Computed values

[vdW-DF2] Li2O (Pnma), -1.2% biaxial strain in the (001) plane: calculated direct gap Eg,dir = 5.379 eV
[HSE] Ag2GeSiTe4 (Fmm2): calculated bandgap = 0.58 eV
[PET-OMAD-S (machine-learned potential)] CLaMo2Si2 (P4/mmm): compression modulus = 159 GPa
[r2SCAN+D3(BJ)] O2SrTl2 (R-3m): electron band mass = 0.26 mₑ